compound  symmetry  system  theory  result
moganite-type aluminium orthophosphate  #13  600 K  r2SCAN  frequency ω at which the normalized cumulative κ$_{L}$ of 100 nm grains reaches 90% 370 cm^-1
zirconium(IV) selenide  #186  300 K  r2SCAN+rVV10  frequency ω at which the normalized cumulative κ$_{L}$ of 100 nm grains reaches 50% 64 cm^-1; frequency ω at which the normalized cumulative κ$_{L}$ of 100 nm grains reaches 90% 140 cm^-1
europium(II) metaborate  #60  300 K  r2SCAN  frequency ω at which the normalized cumulative κ$_{L}$ of 100 nm grains reaches 90% 866 cm^-1